First-principles data

compound	symmetry	case	method	result
Ta3K2Cl9	C2/m	neutral Ta vacancy defect, under Ta-rich conditions, 4i site with fractional coordinates 0.39, 0, 0.13	r²SCAN+rVV10	unrelaxed formation energy 5.64 eV; change of net moment 1 μB
GaZnCu2Te4	I-42m	(001) face, outermost layer a half-occupied layer of Cu, subsurface 2 Te	r²SCAN+rVV10	work function 5.32 eV